orthorhombic Mn3GaC (Cmcm) was studied in r2SCAN meta-GGA, where its mass per unit volume equals 6.95 g/cc, its formation energy with respect to competing phases equals -26 meV per atom, its energy of cohesion equals 4.21 eV atom⁻¹ and its DOS at EF equals 0.47 per eV per atom.

Within r2SCAN meta-GGA, tetragonal CsCa2SmCu8Si6As2 (P4/mmm) is found to have a mass per unit volume of 5.49 g/cc, a formation energy with respect to competing phases of 79 meV per atom and a DOS at EF of 0.35 per eV per atom.